Calculations on the (N(i) + Te(Si)) complex in Si (charge +1, Cs symmetry, local vibrational mode: the highest of 3) with r2SCAN meta-GGA yield a harmonic ¹⁴N → ¹⁵N isotope shift for the defect N atom of -28.4 1/cm.